compound	space group	case	functional	result
TiHfS<sub>4</sub>	Cmmm	in the unit cell of SnHfS<sub>4</sub>	DFT (PBEsol)	mean nearest-neighbour distance 2.485 Å; mean distance between the titanium site and the 6 closest atoms 2.490 Å
GaAlAsBi	I212121	+2% biaxial strain in the (001) plane	DFT (PBEsol)	E<sub>strain</sub> 5.040 meV atom⁻¹; average in-plane stress (tensile positive) 1.505 GPa
CsLaAl<sub>2</sub>As<sub>2</sub>	Pm	-	DFT (PBE)	crystal density 3.749 g/cm3; mean nearest-neighbour distance 2.836 Å; a 5.679 Å; lattice parameter b 4.160 Å; unit cell dimension c 9.118 Å; cell angle beta (conventional cell) 102.1 degrees
cubic GeTe	-	-	DFT (LDA)	calculated minimum direct band gap 0.216 eV